[HSE] K₈Au₄P₂BiSb [Imm2]: mean separation ⟨d⟩ between antimony and its 2 closest neighbors = 2.665 angstrom
[HSE] Fr₂SbAs₂ [C2/m]: mean separation ⟨d⟩ between antimony and its 2 closest neighbors = 2.576 angstrom, mean separation ⟨d⟩ between arsenic and its 2 closest neighbors = 2.478 angstrom
[HSE] Ba₂Sb₃AsP₂ [P1]: mean separation ⟨d⟩ between antimony and its 2 closest neighbors = 2.646 angstrom
[HSE] Be₄Sn₄P₄BiSb₃ [P1]: mean separation ⟨d⟩ between antimony and its 2 closest neighbors = 2.470 angstrom